First-principles data

Task: estimate the hybrid DFT (HSE06) result for AgLiO (space group F-43m) (remark: doubtful: it includes the strain energy of another functional's geometry).
Answer: energy of mixing ΔE_mix (reference states: Li2O and Ag2O, both in space group Fm-3m) 187.9 meV/atom

Q: What does MS-PBEl give for LiAg3O2 (space group Pn-3m) (remark: doubtful: the cell and its end members may not have kept one structure)?
A: The energy of mixing ΔE_mix (reference states: Li2O and Ag2O, both in space group Fm-3m) is 120.4 meV/atom.